formula  space group  system  functional  remark  result  expt.
SrNbSbS6  P312, No. 149  -  DFT (LDA)  doubtful  density of states within about 0.2 eV of the Fermi level 0.102 states/eV per atom  -
Y2MnSe4  Fd-3m, No. 227  in the unit cell of Y2ZnSe4  revPBE  -  magnetic moment 0.7 μB/atom  -
Nb5Si3  I4/mcm  +3% biaxial strain in the (001) plane  WC  -  calculated band gap 0.0 eV  unstrained Nb5Si3 (I4/mcm): band gap 0 eV (metallic, no gap)
Cu3Au-type TiZn3  -  -  DFT-PBE  -  elastic constant C44 75.05 GPa; Poisson's ratio (Hill average) 0.307; longitudinal speed of sound in a polycrystal 4.867 km/s; transverse speed of sound in a polycrystal 2.570 km/s; elastic Debye temperature 345.9 K  -
Ge3SnI8  P3m1, No. 156  -  DFT-r2SCAN  -  hole mass (harmonic mean over directions) 3.295 m_e  -
B1 InN  -  -0.75% uniaxial strain parallel to [001]  DFT (LDA)  -  lowest optical phonon at the zone centre (negative if imaginary) 266.5 cm⁻¹  -
HfSSe  R3m, No. 160  +2% uniaxial strain parallel to [1-100]  PBE+D3(BJ)  -  calculated band gap 0.3 eV  -
Ge3SiO8  P2, No. 3  (001) plane strained biaxially by +0.5%  GLLB-SC  -  hole mass (harmonic mean over directions) 1.055 m_e  -
GaSbN2  P3m1, No. 156  in the unit cell of GaAlN2  DFT-PBE  -  density of states within about 0.2 eV of the Fermi level 0.330 states/eV per atom; mean Fermi velocity 4.367 10⁵ m/s  -
Ba2HgZnO4  P4/mmm, No. 123  (001) plane strained biaxially by +2%  MACE-MPA-0 (machine-learned potential)  -  volume 20 Å³/atom  -
HfMoN2  P-3m1, No. 164  -  DFT-r2SCAN  -  volume 11 Å³/atom  -
Ga5PSb4  Imm2, No. 44  -  r2SCAN+D3(BJ)  doubtful: it includes the strain energy of another functional's geometry  formation energy -0.2 eV/atom  -
CsCl-type FeAl  -  (110) plane strained biaxially by +2%  DFT-PBE  -  magnetic moment 0.4 μB/atom  -
Cs3RbCl4  Cmmm  +2% biaxial strain in the (001) plane  DFT-PBE  -  lattice constant a 8.486 Å; lattice constant b 16.96 Å; lattice constant c 4.134 Å; density 3.494 g/cm³; mean distance to the nearest neighbour 3.605 Å; shortest distance from Rb to its first shell of neighbours 3.587 Å  -
Ag2Li2Ta3NbO12  R3, No. 146  -  SevenNet-0 (machine-learned potential)  -  elastic constant C44 35.19 GPa; Poisson's ratio (Hill average) 0.312; longitudinal speed of sound in a polycrystal 4.720 km/s; transverse speed of sound in a polycrystal 2.465 km/s; elastic Debye temperature 358.8 K  -
BaReO3  P63/mmc, No. 194  -  DFT-PBEsol  -  volume 15 Å³/atom  -
CuSn4  Ccce, No. 68  (010) plane strained biaxially by +1.5%  DFT-PBEsol  doubtful: the k-mesh, or the interpolation on it, may be too coarse  mean in-plane stress, positive in tension 1.284 GPa  -
MoCrC2  P-3m1  -  DFT-PBE  -  density of states within about 0.2 eV of the Fermi level 0.444 states/eV per atom; mean Fermi velocity 3.001 10⁵ m/s  -
BaPbTi2O6  Fm-3m  -  DFT-r2SCAN  -  calculated smallest direct gap 2.284 eV  -
zinc-blende AlP  F-43m, No. 216  (110) plane strained biaxially by +1.6%  MACE-MPA-0 (machine-learned potential)  -  volume 21 Å³/atom  -
WMoO6  -  two-dimensional crystal, in-plane uniaxial ε = +1%, ⊥ shortest lattice translation  HSE06@PBE  -  calculated band gap 3.1 eV  -
SnGeO2  P4/nmm  +1.6% biaxial strain in the (001) plane  rev-vdW-DF2  -  lattice constant a 3.789 Å; lattice constant c 9.138 Å; density 5.654 g/cm³; mean distance to the nearest neighbour 2.180 Å; shortest distance from O to its first shell of neighbours 2.127 Å; longest distance from O to its first shell of neighbours 2.234 Å  -
MnAu2F8  P21/c, No. 14  -  DFT-r2SCAN  -  largest spin moment on one atom 4.520 μB  -
K4NaCl5  C2/m, No. 12  (001) plane strained biaxially by -1%  DFT-PBE  -  lattice constant a 14.46 Å; lattice constant b 4.347 Å; lattice constant c 10.87 Å; density 1.990 g/cm³; mean distance to the nearest neighbour 3.039 Å; shortest distance from K to its first shell of neighbours 3.100 Å  -
TaMoN2  P4/mmm, No. 123  -  SCAN  doubtful: it includes the strain energy of another functional's geometry  formation energy -0.5 eV/atom  -
α-TiNBr  -  -1.5% uniaxial strain parallel to [001]  DFT-HSE06  -  calculated smallest direct gap 1.586 eV  -
ScYAl2O6  P-3m1, No. 164  at 5 GPa  DFT-HSE06  -  calculated band gap 5.7 eV  -
PdCo5  P-6m2, No. 187  (11-20) plane strained biaxially by -1.2%  PET-OMat-S (machine-learned potential)  -  volume 12 Å³/atom  -
MgZn2Te3  P63mc, No. 186  -  HSE06@PBE  -  calculated band gap 2.3 eV  -
Ni2Pt  Immm, No. 71  in the unit cell of Ru2Pt  DFT-PBE  -  density of states within about 0.2 eV of the Fermi level 1.724 states/eV per atom; mean Fermi velocity 2.470 10⁵ m/s; spin polarisation near the Fermi level -77.73 %; largest spin moment on one atom 0.782 μB  -
In2GaAs3  I-4m2, No. 119  (001) plane strained biaxially by +2.4%  rSCAN  -  volume 27 Å³/atom  -
Ge2SeTe  Cm  +2.4% shear strain between [100] and [010]  DFT-r2SCAN  -  mean distance to the nearest neighbour 2.654 Å; shortest distance from Se to its first shell of neighbours 2.601 Å; longest distance from Se to its first shell of neighbours 3.281 Å  -